Within PBE+D3(BJ), a neutral Se vacancy (site 2 of 5) in Ga8Te2Se5S (Pm) (32-atom cell, from the pure elements) is found to have a ΔEf of 3.1 eV.

Within PBE+D3(BJ), a neutral iodine-site vacancy (V_I) in LaOI (lanthanum oxyiodide) (P4/nmm) (24-atom cell, from the pure elements) is found to have a ΔEf of 4.0 eV.

Within PBEsol, a neutral In vacancy (next to 3 As and 1 Sb) in In2GaAsSb2 (Pmn21) (24-atom cell, from the pure elements) (remark: doubtful) is found to have a ΔEf of 2.7 eV.

Within PET-OMat-S (machine-learned potential), a neutral Te vacancy (next to 3 Bi) in GeBi2Te4 (R3m) (28-atom cell, from the pure elements) (remark: doubtful: it includes the strain energy of another functional's geometry) is found to have a ΔEf of 1.4 eV.

Within rVV10, a neutral zirconium-site vacancy (V_Zr) (site 1 of 2) in Zr3NbO8 (Pmm2) (24-atom cell, from the pure elements) (remark: doubtful: it includes the strain energy of another functional's geometry) is found to have a ΔEf of 8.7 eV.

Within PBE+D3(BJ), a neutral hafnium-site vacancy (V_Hf) (next to 3 Se and 3 Te) in ordered HfSe0.5Te1.5 (P3m1) (24-atom cell, from the pure elements) is found to have a ΔEf of 3.8 eV.

A neutral interstitial carbon atom (C_i) in ordered Zr0.5Ti0.5H (Pmmm) (32-atom cell, from the pure elements) was studied in PET-OMAD-S (machine-learned potential), where its ΔEf equals -0.6 eV.

A neutral silver-site vacancy (V_Ag) in Ta2AgSb3 (P-4m2) (24-atom cell, from the pure elements) was studied in PBE (remark: doubtful: it includes the strain energy of another functional's geometry), where its ΔEf equals -0.2 eV.

Within rVV10, a neutral interstitial copper atom (Cu_i) in PbSnGe2Se4 (Pm) (32-atom cell, from the pure elements) is found to have a ΔEf of 0.9 eV.

Within PBE, a neutral lead antisite on the tin site (Pb_Sn) in SnPbSeTe (R3m) (28-atom cell, from the pure elements) (remark: doubtful: it includes the strain energy of another functional's geometry) is found to have a ΔEf of -0.2 eV.

A neutral nitrogen-site vacancy (V_N) (site 2 of 2) in Nb2CN (P-3m1) (48-atom cell, from the pure elements) was studied in SCAN (remark: doubtful: it includes the strain energy of another functional's geometry), where its ΔEf equals 2.8 eV.

A neutral tin-site vacancy (V_Sn) in SnSi2Ge3 (P3m1) (24-atom cell, from the pure elements) was studied in PBEsol, where its ΔEf equals 1.8 eV.

A neutral selenium-site vacancy (V_Se) (site 5 of 5) in Zn6SSe5 (P3m1) (36-atom cell, from the pure elements) was studied in PBEsol, where its ΔEf equals 3.5 eV.

Within PBEsol, a neutral Al-on-Si antisite in Ti5AlSiC3 (R3m) (40-atom cell, from the pure elements) is found to have a ΔEf of 0.6 eV.

A neutral palladium antisite on the platinum site (Pd_Pt) in PdPtSi (I-4m2) (24-atom cell, from the pure elements) was studied in r2SCAN, where its ΔEf equals 0.3 eV.

A neutral molybdenum antisite on the selenium site (Mo_Se) (site 1 of 4) in ordered W0.25Mo0.75Se2 (Pmm2) (24-atom cell, from the pure elements) was studied in r2SCAN (remark: doubtful: it includes the strain energy of another functional's geometry), where its ΔEf equals 4.8 eV.

A neutral gallium-site vacancy (V_Ga) (site 2 of 2) in AlGa3In4N8 (P-4) (32-atom cell, from the pure elements) was studied in PBEsol, where its ΔEf equals 7.1 eV.

Within PBE, neutral interstitial indium (In_i) in ordered In1.5Ga0.5O3 (R3) (40-atom cell, from the pure elements) (remark: doubtful) is found to have a ΔEf of 4.9 eV.

A neutral interstitial hydrogen atom (H_i) in ordered Sn0.125Si0.875C (Pm) (32-atom cell, from the pure elements) was studied in MACE-MPA-0 (machine-learned potential), where its ΔEf equals 1.3 eV.

A neutral Ta-on-Sn antisite in Ta3SnS6 (P63/mcm) (40-atom cell, from the pure elements) was studied in PET-OMat-S (machine-learned potential), where its ΔEf equals -0.3 eV.

Within PET-OMat-S+D3(BJ) (machine-learned potential), a neutral interstitial hydrogen atom (H_i) in ordered GaTe0.25Se0.75 (P3m1) (32-atom cell, from the pure elements) is found to have a ΔEf of 0.8 eV.

A neutral germanium antisite on the silicon site (Ge_Si) (site 4 of 5) in ordered Si0.5Ge0.5 (Cm) (30-atom cell, Ge-rich) was studied in MACE-MPA-0 (machine-learned potential), where its ΔEf equals 0.0 eV.

A neutral interstitial boron atom (B_i) in WMoTi2H2 (Cm) (24-atom cell, from the pure elements) was studied in PBEsol, where its ΔEf equals 0.5 eV.

Neutral interstitial cobalt (Co_i) in fluorite-type cobalt disilicide (Fm-3m) (24-atom cell, Si-rich) was studied in r2SCAN (remark: doubtful: it includes the strain energy of another functional's geometry), where its ΔEf equals 1.1 eV.